Relaxed structures from a DFT study of Ag at the (11-23)[1-100] symmetric tilt grain boundary in hcp Ru

They can include metastable forms and reference structures, such as a clean host or a free molecule. Learned potentials proposed many of the starting structures, and made any amorphous part.

A slab (Ru156, net moment 1.6 μB), relaxed in r2SCAN with the first 21 atoms held:
156
Lattice="7.0255 -5.8839 0 7.0255 5.8839 0 0 0 37.92" pbc="T T F"
Ru 7.97 -4.627 17.519
Ru 5.629 1.257 17.519
Ru 10.313 1.257 17.519
Ru 7.13 -2.144 17.993
Ru 4.789 3.74 17.993
Ru 9.473 3.74 17.993
Ru 3.472 0.247 18.628
Ru 8.156 0.247 18.628
Ru 12.84 0.247 18.628
Ru 4.683 -3.158 19.201
Ru 9.366 -3.158 19.201
Ru 7.024 2.726 19.201
Ru 1.205 0.25 19.782
Ru 5.889 0.25 19.782
Ru 10.573 0.25 19.782
Ru 6.915 -2.14 20.409
Ru 4.573 3.744 20.409
Ru 9.257 3.744 20.409
Ru 6.074 -4.626 20.891
Ru 3.732 1.258 20.891
Ru 8.415 1.258 20.891
Ru 4.867 3.129 6.484
Ru 9.543 3.145 6.494
Ru 3.281 -0.318 6.939
Ru 7.997 -0.283 6.961
Ru 12.631 -0.281 6.982
Ru 4.821 -3.73 7.375
Ru 9.593 -3.691 7.412
Ru 7.21 2.197 7.375
Ru 10.302 -1.217 7.801
Ru 7.945 4.674 7.774
Ru 5.621 -1.199 7.851
Ru 7.231 -4.62 8.254
Ru 4.856 1.276 8.253
Ru 9.57 1.265 8.256
Ru 7.95 -2.141 8.737
Ru 3.309 -2.148 8.8
Ru 5.652 3.725 8.788
Ru 2.501 0.321 9.254
Ru 7.19 0.327 9.258
Ru 11.86 0.329 9.288
Ru 5.641 -3.079 9.724
Ru 10.323 -3.083 9.75
Ru 7.977 2.816 9.75
Ru 4.867 -0.602 10.244
Ru 9.534 -0.61 10.249
Ru 7.209 5.299 10.227
Ru 7.975 -4.007 10.729
Ru 5.63 1.878 10.746
Ru 10.308 1.862 10.745
Ru 2.515 -1.544 11.232
Ru 7.196 -1.543 11.218
Ru 11.878 -1.542 11.236
Ru 3.296 0.928 11.71
Ru 7.978 0.93 11.703
Ru 12.667 0.926 11.712
Ru 4.855 -2.479 12.195
Ru 9.537 -2.476 12.199
Ru 7.195 3.406 12.196
Ru 0.954 0.017 12.695
Ru 5.641 0 12.689
Ru 10.324 0.01 12.699
Ru 7.193 -3.396 13.183
Ru 4.853 2.484 13.19
Ru 9.531 2.485 13.189
Ru 3.294 -0.927 13.672
Ru 7.978 -0.924 13.672
Ru 12.661 -0.921 13.674
Ru 2.521 1.545 14.163
Ru 7.203 1.548 14.165
Ru 11.886 1.546 14.165
Ru 5.639 -1.875 14.657
Ru 10.321 -1.873 14.661
Ru 7.981 4.015 14.66
Ru 7.189 -5.275 15.124
Ru 4.848 0.611 15.126
Ru 9.529 0.611 15.128
Ru 7.987 -2.779 15.606
Ru 5.646 3.102 15.608
Ru 10.329 3.105 15.606
Ru 2.514 -0.325 16.123
Ru 7.197 -0.326 16.121
Ru 11.88 -0.327 16.122
Ru 5.647 -3.752 16.643
Ru 3.306 2.131 16.641
Ru 7.99 2.132 16.643
Ru 4.848 -1.286 17.17
Ru 9.532 -1.286 17.171
Ru 7.19 4.598 17.17
Ru 4.514 -1.284 21.235
Ru 9.198 -1.284 21.236
Ru 6.856 4.6 21.235
Ru 8.397 -3.751 21.764
Ru 6.055 2.133 21.765
Ru 10.739 2.134 21.763
Ru 2.165 -0.323 22.285
Ru 6.848 -0.325 22.284
Ru 11.533 -0.326 22.286
Ru 6.06 -2.779 22.797
Ru 3.717 3.105 22.798
Ru 8.402 3.107 22.798
Ru 6.857 -5.272 23.28
Ru 4.514 0.611 23.284
Ru 9.199 0.609 23.282
Ru 3.724 -1.869 23.749
Ru 8.408 -1.868 23.746
Ru 6.066 4.01 23.748
Ru 2.158 1.549 24.24
Ru 6.844 1.547 24.24
Ru 11.528 1.55 24.239
Ru 1.384 -0.922 24.734
Ru 6.067 -0.921 24.732
Ru 10.752 -0.916 24.732
Ru 6.853 -3.396 25.215
Ru 4.508 2.491 25.22
Ru 9.196 2.492 25.22
Ru 3.723 0.009 25.719
Ru 8.409 0.017 25.709
Ru 13.089 0 25.716
Ru 4.509 -2.479 26.215
Ru 9.193 -2.475 26.21
Ru 6.851 3.408 26.208
Ru 1.381 0.933 26.696
Ru 6.064 0.93 26.686
Ru 10.747 0.931 26.694
Ru 2.163 -1.538 27.181
Ru 6.847 -1.538 27.169
Ru 11.528 -1.538 27.181
Ru 6.079 -4.014 27.666
Ru 3.73 1.887 27.673
Ru 8.418 1.871 27.677
Ru 4.493 -0.585 28.174
Ru 9.195 -0.592 28.172
Ru 6.846 5.273 28.156
Ru 3.718 -3.066 28.675
Ru 8.406 -3.073 28.651
Ru 6.054 2.801 28.668
Ru 2.169 0.323 29.149
Ru 6.866 0.327 29.119
Ru 11.54 0.328 29.117
Ru 6.048 -2.146 29.61
Ru 8.432 3.756 29.648
Ru 10.776 -2.153 29.686
Ru 4.489 1.268 30.14
Ru 9.141 1.264 30.146
Ru 6.845 -4.605 30.161
Ru 6.079 4.683 30.542
Ru 3.739 -1.191 30.568
Ru 8.428 -1.202 30.615
Ru 4.538 -3.739 31.017
Ru 9.138 -3.689 30.98
Ru 6.828 2.177 30.989
Ru 6.092 -0.29 31.43
Ru 10.746 -0.255 31.417
Ru 1.378 -0.317 31.451
Ru 6.837 -2.744 31.915
